Simulation summary

aqueous species CdCl4²⁻, singlet with a tetrahedral ligand arrangement by B3LYP-D4/C-PCM with no outer waters → Cd-Cl distance 2.521 angstrom